| formula | symmetry | case | theory | energy relative to the unstrained cell [meV/atom] | mean in-plane stress, positive in tension [GPa] |
|---|---|---|---|---|---|
| SrCa$_{2}$As$_{2}$ | P$\bar{3}$m1 | -1.2% (0001) biaxial strain | optB88-vdW | 2.018 | -0.901 |